Calculated properties

HSEsol gives ZrGa2Ge [I4/mmm] a calculated E$_{gap}$ of 0.00 eV.
r²SCAN+rVV10 predicts that PdAu$_2$In$_4$ intermetallic [R$\bar{3}$m] has a ΔE$_f$ of -0.33 eV per atom.
PET-MAD-S 1.6 (machine-learned potential) predicts that the titanium tungsten nitride TiWN [Imma] has a cell volume per atom of 12.0 A^3/atom.
r²SCAN gives Al$_3$AsP$_2$ [I$\bar{4}$m2] a ΔE$_f$ of -0.70 eV per atom.